Within HSE06-D3(BJ)//r2SCAN+rVV10, the etch step COF2(g) → COF (on 1 Ga and 1 O) + F (on 2 Zn) (COF2 breaking its C-F bond) on clean amorphous InGaZnO$_4$ surface (simulation cell of 1.16 nm²) (remark: not checked against measurements; one patch of a glass that a learned potential made) is found to have a reaction energy (from the separated reactants to the product) of -1.68 eV.

the reaction CCHCHC* → CHCHC* + C* on Mo(321) was studied in rev-vdW-DF2 (remark: not checked against measurements), where its reaction energy (each species adsorbed separately) equals 0.00 eV.

Within r2SCAN+rVV10, the etch step (*Si)3SiF + FNO(g) → (*Si)2SiF2 + *Si(NO) (FNO breaking the Si-Si back bond) on Si(111) with one F on each top Si atom (surface area of 1.15 nm² per cell) (remark: not checked against measurements; other bonds change too) is found to have a reaction energy (from the separated reactants to the product) of -2.94 eV.

cyclo[C(CHC)CCHCHCH](ads) + O(ads) → cyclo[C(CHC)CCCHCH](ads) + OH(ads) on Ir(111) was studied in rev-vdW-DF2 (remark: not checked against measurements), where its reaction energy (each species adsorbed separately) equals 0.72 eV.

Within RPBE//rev-vdW-DF2, the reaction AlH2(Cp)* → AlH2* + (Cp)* on Al-terminated Al3Ta(110) (remark: this method puts whole depositions too far uphill) is found to have a reaction energy (each species adsorbed separately) of 0.62 eV.

Within RPBE//rev-vdW-DF2, the reaction Ru(EtCp)(dmpd)* + H* → Ru(EtCp)* + Hdmpd* on Ru(10-15) (Hdmpd: 2,4-dimethyl-1,3-pentadiene, dmpd: 2,4-dimethylpentadienyl) (remark: this method puts whole depositions too far uphill) is found to have a reaction energy (each species adsorbed separately) of -1.59 eV.

Within r2SCAN+rVV10//rev-vdW-DF2, the step in which adsorbed CH$_3$N(C)CH$_2$CNCH$_3$ and adsorbed O react to give adsorbed CH$_3$N(C)CH$_2$CNCH$_2$ and adsorbed OH on Ni(111) (remark: not checked against measurements) is found to have a reaction energy (each species adsorbed separately) of 0.55 eV.

Within r2SCAN+rVV10, the reaction Hf-N-H* + SiH2Cl2 → Hf-N-SiH2Cl* + HCl (next cycle's ligand exchange; following N-H* + HfCl4 → N-HfCl3* + HCl and then N-HfCl3* + NH3 → N-HfCl2(NH2)* + HCl and then N-HfCl2(NH2)* + NH3 → N-HfCl(NH2)2* + HCl and then N-HfCl(NH2)2* + NH3 → N-Hf(NH2)3* + HCl; the grafted Hf is bonded to one N and two NH2 of the surface) on β-Si$_3$N$_4$(0001) with mixed NH$_2$ (6.0 per nm²) and NH (6.0 per nm²) termination (A = 1.50 nm² per surface cell) (remark: not checked against measurements; other bonds change too) is found to have a reaction energy (from the separated reactants to the separated products) of -0.15 eV, a reaction energy (from the separated reactants to the adsorbed products, before desorption) of -1.18 eV and a desorption energy of the gaseous product of 1.03 eV.

the elementary step CCHCHC* → CHCHC* + C* on the Si termination of C49-TiSi$_2$(021) in the a < c < b cell setting was studied in RPBE//rev-vdW-DF2 (remark: not checked against measurements), where its reaction energy (each species adsorbed separately) equals -0.29 eV.

the reaction MoCp2(NH)* + H* → MoCp(NH)* + CpH* on Mo/N-terminated β-Mo2N(001) was studied in optB88-vdW//rev-vdW-DF2 (remark: this method puts whole depositions too far uphill; the program warned about an electronic state), where its reaction energy (each species adsorbed separately) equals -1.08 eV.

Within rev-vdW-DF2//r2SCAN+rVV10, the reaction Ru(C6H6)(chd) → Ru(chd)* + C6H6* (Ru(C6H6)(chd) = (benzene)(1,3-cyclohexadiene)ruthenium) at a full inhibitor layer of bis(dimethylamino)dimethylsilane (bound by SiMe2(NMe2)2 → SiC4H12N* + C2H6N*; 1.1 per nm²), less one molecule per cell, on bare TiN(100) (1.78 nm² cell) (remark: not checked against measurements) is found to have a reaction energy (from the separated reactants to the adsorbed products) of -1.65 eV.

Within RPBE//rev-vdW-DF2, CCN* dissociation into CN* and C* on the Al/Rh-terminated RhAl(110) surface (remark: not checked against measurements) is found to have a reaction energy (each species adsorbed separately) of 0.72 eV.

Within optB88-vdW//rev-vdW-DF2, CH$_3$O* → HCHO* + H* on the Al-terminated θ-CuAl$_2$(001) surface (remark: not checked against measurements) is found to have a reaction energy (each species adsorbed separately) of 0.07 eV.

Within r2SCAN+rVV10//rev-vdW-DF2, the reaction NH2NH* → NH2N* + H* on Rh(111) (remark: not checked against measurements; the slab's lower magnetic state isn't used) is found to have a reaction energy (each species adsorbed separately) of -0.03 eV.

Within r2SCAN+rVV10, the reaction OH* + BuNH2 → C4H10N* + H2O (BuNH2 = butylamine) on a-HfO$_2$ with a surface OH coverage of 6.7 per nm² (A = 1.19 nm² per cell) (remark: not checked against measurements; one patch of a glass that a learned potential made) is found to have a reaction energy (from the separated reactants to the adsorbed products) of -0.37 eV, a reaction energy (from the separated reactants to the separated products) of 0.54 eV and a desorption energy of the gaseous product of 0.91 eV.

Within ωB97M-V//r2SCAN+rVV10, the reaction O-H* + SiH(NMe2)3 → O-SiH(NMe2)2* + HNMe2 (SiH(NMe2)3 = tris(dimethylamino)silane) on a-SiO$_2$ with a surface OH coverage of 4.1 per nm² (A = 1.45 nm² per cell) (remark: not checked against measurements; one patch of a glass that a learned potential made; the slab has a lower form) is found to have a reaction energy (from the separated reactants to the adsorbed products) of -1.29 eV, a reaction energy (from the separated reactants to the separated products) of -1.02 eV and a desorption energy of the gaseous product of 0.27 eV.